Simulation summary

When a V(Sn)^{0} center in A15 niobium stannide (Sn-rich limit, 32-atom supercell) is calculated with PBEsol, the E_f is 4.73 eV. When a V(N)^{0} center in hexagonal Ba6LiNaN2 [P-6m2] (30-site supercell, all Δμ = 0 relative to the elemental phases) is calculated with PBEsol (remark: doubtful), the E_f is 2.03 eV. We ran PBEsol on a neutral In-on-Ga antisite in Y2GaInN4 [R-3m] (32-atom cell, from the pure elements) and found that its E_f is 0.36 eV. When a V(Si)^{0} center (next to 3 C) in rhombohedral CSi3 [R3m] (Si-rich limit, 28-atom supercell) is calculated with PBE (remark: doubtful: it includes the strain energy of another functional's geometry), the E_f is -1.96 eV. We ran MACE-MPA-0 (machine-learned potential) on a neutral Te interstitial in Ge2STe [Cm] (36-atom cell, from the pure elements) and found that its E_f is 1.17 eV. We ran r2SCAN on a neutral Ta vacancy in Na2ZnTaO4 [P-6m2] (32-atom cell, from the pure elements) and found that its E_f is 3.49 eV. When a V(Si)^{0} center (next to 5 Si and 5 W) in monoclinic W2NbSi6 [C2/m] (27-site supercell, all Δμ = 0 relative to the elemental phases) is calculated with PBE, the E_f is 2.84 eV. When a V(Ge)^{0} center (site 4 of 5) in monoclinic Ge5Si11 [Pm] (Ge-rich limit, 32-atom supercell) is calculated with MS2 (remark: doubtful: it includes the strain energy of another functional's geometry), the E_f is 2.94 eV. We ran PBE on a Ga(i)^{0} center in rhombohedral AlGa3As4 [R3m] (32-site supercell, all Δμ = 0 relative to the elemental phases) (remark: doubtful: it includes the strain energy of another functional's geometry) and found that its E_f is 2.81 eV. When a neutral W vacancy in WO3 [P4/nmm] (32-atom cell, W-rich) is calculated with PBE, the E_f is 18.35 eV. When a V(Si)^{0} center (site 2 of 6) in monoclinic Ni5Pt3Si8 [Cm] (32-site supercell, all Δμ = 0 relative to the elemental phases) is calculated with PBE, the E_f is 1.57 eV. We ran MACE-MPA-0 (machine-learned potential) on a Vac(Ga)^{0} center in monoclinic VGaTe4 [P2/m] (24-site supercell, all Δμ = 0 relative to the elemental phases) (remark: doubtful: it includes the strain energy of another functional's geometry) and found that its E_f is 0.48 eV. When a V(O)^{0} center (next to 1 Zr) in tetragonal lead zirconate titanate 50/50 [P4mm] (30-site supercell, all Δμ = 0 relative to the elemental phases) is calculated with LDA (remark: doubtful: it includes the strain energy of another functional's geometry), the E_f is 5.35 eV. We ran PBEsol on a Li(Bi)^{0} center in rhombohedral BiLi2SbO6 [R3] (40-site supercell, all Δμ = 0 relative to the elemental phases) and found that its E_f is 5.27 eV. We ran PBE on a Se(Na)^{0} center in orthorhombic disodium selenate [Fddd] (28-site supercell, all Δμ = 0 relative to the elemental phases) and found that its E_f is 5.43 eV. When a V(Ge)^{0} center in tetragonal GeSi7 [I-42m] (Ge-rich limit, 32-atom supercell) is calculated with PBE, the E_f is 3.39 eV.